{"compound": "WMnFeAl", "space_group": "F-43m", "system": "-1% biaxial strain in the (001) plane", "method": "r²SCAN", "density [g/cm^3]": 11.00, "mean nearest-neighbour distance [Å]": 2.508, "minimum first-shell distance around W [Å]": 2.508, "maximum distance from W to its first-shell neighbors [Å]": 2.508, "(001) out-of-plane strain [%]": 0.693}